Computed values

1. InGaZnO4 in P2/m, Zn_Ga-Zn_Ga pair, Ga and Zn ordered in rows, charge +1, spin 3/2, about Cs symmetry, nucleus: Zn with 4 O at 1.95 to 2.00 Å, part of the defect, 2.52 Å from the atom with the most spin: DD-PBE0 on HSE06 geometries (remark: the isotropic part lacks core polarization) ⁶⁷Zn isotropic hyperfine interaction A_iso -7.73 MHz, Zn-67 anisotropic HFCC A_dip (A∥ = A_iso + 2A_dip) 0.64 MHz
2. wurtzite ZnO, As_O defect, charge 0, spin 1/2, about Cs symmetry, nucleus: Zn with 3 O at 1.95 to 1.97 Å and 1 As at 2.33 Å, 2.33 Å from the atom with the most spin, mean of 2 alike: r2SCAN on HSE06 geometries (remark: the isotropic part lacks core polarization) ⁶⁷Zn isotropic hyperfine interaction A_iso 6.98 MHz, Zn-67 anisotropic HFCC A_dip (A∥ = A_iso + 2A_dip) 4.78 MHz